Simulation summary

HSE06 run on rhombohedral ordered Mg₀.₂Cd₀.₄Zn₀.₄O (#160), (10-10) in-plane biaxial strain of +2% finished: (10-10) out-of-plane strain = -2.228 %